Computed values

* Co(CH3NC(CH3)NCH2) adsorbed on Co/Si-terminated CoSi(100) precovered with 6.8 SiCl per nm², 1.17 nm² cell: rev-vdW-DF2 (remark: the layer has a lower arrangement that the search missed) shortest bond from adsorbate Co to surface Si 2.23 Å, shortest bond from adsorbate Co to surface Co 2.60 Å, shortest bond from adsorbate C to surface Si 1.95 Å, shortest bond from adsorbate N to surface Co 1.89 Å, longest C-N bond length within the adsorbate 1.46 Å, C-C bond length within the adsorbate 1.50 Å